AgAl6CuNi2(11-20) (space group P3m1), d_slab = 6.2 Å; GGA-PBEsol; surface energy σ 1.4 J m-2
AuBiCuIn(11-20) (space group P3m1), d_slab = 4.3 Å; r²SCAN; vacuum work function 4.5 eV
InNi4Pd (space group F-43m), Sn atom occupying an In lattice site, 1 out of 4; MS-B86bl; DOS within ~0.4 eV of E_F 1.049 states/eV per atom
Pb6S2SeTe3 (space group Cm); GGA-PBEsol; S-wave velocity of the polycrystalline material 1.858 km s⁻¹; Debye temperature from elastic wave velocities 198.3 K
CoGe2Ir(110) (space group P4/mmm), d_slab = 6.2 Å; DFT-LDA; DOS within ~0.2 eV of E_F 0.987 states/eV per atom; spin polarisation near the Fermi level -9.29 %; highest spin magnetic moment among all atomic sites 0.250 μ_B
CoSb2Ti6 (space group P-62m), neutral antisite Sb on the Ti sublattice (14-fold site), supercell of 27 atoms; r²SCAN+rVV10; DOS within ~0.4 eV of E_F 0.793 states/eV per atom
Co2GeSn(001) (space group P21/c), d_slab = 5.4 Å; HSE; net spin moment 0.9 μ_B/atom
Ag3Al5 (space group P2/m); GGA-PBEsol; DOS within ~0.4 eV of E_F 0.303 states/eV per atom
Y8GeP3Te4 (space group R-3m), neutral Y interstitial, 32-atom cell; r²SCAN; displacement d_max of the most displaced host atom 0.401 Å
Ga4LaTi2 (space group I4/mmm); PET-OMAD-S (machine-learned potential); cell volume per atom 18 Å3/atom
thortveitite-type Ge2O7Sc2 (space group C2/m), P atom occupying an O lattice site (site 2 of 3), 1 out of 21; HSE; a 6.514 Å; unit-cell edge length b 8.885 Å; length of lattice vector c 5.002 Å; mean dopant–nearest-neighbour distance 2.147 Å; change in cell volume per atom 3.845 %
As2Cu2U (space group P-3m1), neutral antisite As on the Cu sublattice, supercell of 30 atoms; GGA-PBEsol; average outward displacement of the defect's nearest neighbors 0.170 Å; displacement d_max of the most displaced host atom 0.238 Å
Zr2TaSiC4 (space group P3m1), (11-20) surface, 6.8 Å film; GGA-PBEsol; surface energy σ 1.7 J m-2
C4CoHgN4S4 (space group I-4), B atom occupying a C lattice site, doped with 25% boron; r²SCAN; calculated largest energy gap near the Fermi level 1.186 eV; calculated occupied-unoccupied gap 0.462 eV
B4RuU(010) (space group Cmmm), d_slab = 4.7 Å; r²SCAN; mean nearest-neighbour distance 1.988 Å; slab thickness between the outermost nuclei 3.508 Å; minimum distance between any two atoms 1.741 Å
K5PdO2Br (space group P4/mmm), neutral Pd-on-Br antisite, 36-atom cell, from the pure elements; r²SCAN+rVV10; E_f 5.0 eV